Computed values

formula; symmetry; system; method; remark; substitution energy [eV]
beta-Si3N4; -; indium substitutional on silicon (In_Si), on 1 of 12 sublattice sites; PET-OMat-S (machine-learned potential); -; 5.4
monoclinic NaOH; -; strontium substitutional on sodium (Sr_Na), on 1 of 16 sublattice sites; PET-OMat-S (machine-learned potential); doubtful; -1.6
Sn2HfGeN4; Cm, monoclinic; antimony substitutional on germanium (Sb_Ge), on 1 of 4 sublattice sites; LDA; doubtful: it includes the strain energy of another functional's geometry; 2.7
ScAl2N3; P63mc; Hg substituting for Sc, 1 in 6; LDA; doubtful: it includes the strain energy of another functional's geometry; 6.8
SiC; I-4m2, tetragonal; phosphorus substitutional on carbon (P_C), +1% (001) epitaxial strain, dopant fraction 1/16; PW91; doubtful: it includes the strain energy of another functional's geometry; 2.0
Al4C3; C2/m, monoclinic; zinc substitutional on aluminum (Zn_Al) (site 1 of 2), +1.2% (11-20) epitaxial strain, dopant fraction 1/16; r2SCAN; doubtful: it includes the strain energy of another functional's geometry; 2.8
Zr3Sn3N8; R-3m, rhombohedral; oxygen substitutional on nitrogen (O_N) (next to 3 Sn and 1 Zr), on 1 of 16 sublattice sites; SevenNet-l3i5 (machine-learned potential); -; -2.5
Ge7Sn; P3m1; As substituting for Ge (site 6 of 7), 1 in 28; LDA; -; 0.4